First-principles data

| compound | symmetry | theory | mean interatomic distance between lead and its 14 nearest neighbouring atoms [Å] |
|---|---|---|---|
| PbW$_{6}$Ge$_{2}$P$_{3}$ | Cmm2 | r2SCAN | 3.003 |